## Si-C bond rupture in the SiF3-CH2OH model cluster by OH⁻(aq), representing a pristine or plasma-processed low-k film, 3 additional explicit H₂O, etchant at 1 mol L⁻¹, associative reaction path
LC-ωPBE-D3(BJ)/SMD//B3LYP-D4 results
remark: this method missed its lab check
Gibbs free energy of activation ΔG‡ at 25 °C for the greatest climb from the reactants or any previously reached minimum: 138.4 kJ/mol
per-bond log10 TST rate (rate in s⁻¹) for 1 M etchant at T = 25 °C: -11.4

## amorphous InGaZnO4 with 6.9 OH/nm², band of the O-H stretch of OH bonded to Ga (one mode per cell) at the reacting site after the step O-H* + O-AlCl2* → (O)2AlCl* + HCl (earlier: AlCl3 monomer binds at O-H and loses Cl as HCl), computational cell 1.2 nm² in area
r2SCAN+rVV10 results
remark: not checked against measurements; one small patch, and a learned potential made the glass; other bonds also changed, which the equation doesn't show; the product may have lower forms
infrared intensity I_⊥ (per cell, field perpendicular to the surface plane): 9.8 km/mol

## c-SrTiO3:Sb (Pm-3m) with Sb_Ti on 6.25% of Ti sites, 1.0×10²¹ cm⁻³, periodic neutral impurities, r2SCAN lattice of the undoped host, spin-orbit coupling neglected
TASK on r2SCAN geometries results
remark: not checked against measurements
calculated bandgap of the undoped material: 2.707 eV

## α-quartz SiO2 in P3221, Hf on Si's site next to a vacancy of O, charge +2, atom: O with 3 Si at 1.77 to 1.84 Å, 1.8 Å from the defect
PBEsol ΔSCF on r2SCAN geometries results
remark: such values missed their lab check; an unsure alignment
O 1s core-level shift (CLS) referenced to the ideal bulk crystal: 3.31 eV

## HF2⁻ attack on a SiH2(GeH3)-GeH3 cluster representing SiGe with Si–Ge bond rupture in aqueous medium, A-type (associative) path, +1 explicit H2O, 1 M etchant
ωB97M-V/C-PCM//B3LYP-D4 results
remark: this method missed its lab check; a lower path may exist; with so few waters the barrier may be far off; ωB97M-V's barriers for Ge and SiGe are far above those from measured etch rates
Gibbs free energy of activation ΔG‡ at 25 °C for the greatest climb from the reactants or any previously reached minimum: 95.6 kJ/mol
per-bond log10 TST rate (rate in s⁻¹) for 1 M etchant at T = 25 °C: -4.0

## pristine (11-20) facet of AlN, reaction AsH3(g) → AsH2* + H* (dissociative adsorption; AsH2 goes to the Al atom and H to the N atom) at two bonded surface atoms (bare Al and bare N), simulation box cross-sectional area: 1.07 nm2
r2SCAN+rVV10 results
remark: its k-points omit Γ, so the gap may be too wide
position of the slab's highest filled level on the vacuum scale prior to the reaction step: -6.06 eV
slab LUMO energy relative to vacuum before the reaction step: -2.03 eV

## reaction 2 MoCl5(g) + 10/3 NH3(g) → Mo2N(s) + 7/6 N2(g) + 10 HCl(g)
rev-vdW-DF2 results
remark: this method missed its lab check, putting depositions too far uphill
reaction energy without zero-point or thermal corrections: 3.01 eV
reaction free energy at 200 °C with each gas at 1 bar: -1.48 eV
reaction free energy at 300 °C with each gas at 1 bar: -2.20 eV
reaction free energy at 400 °C with each gas at 1 bar: -2.93 eV

## hydroxylated m-HfO2(-111) (2.3 terminal OH nm⁻², 2.3 bridging OH nm⁻²), reaction O-H* + BCl3 → O-BCl2* + HCl (first ligand exchange), simulation box cross-sectional area: 1.31 nm2
r2SCAN+rVV10 results
remark: the saddle may be that of another motion
zero-point energy correction to the transition-state energy relative to the separated reactants: -0.05 eV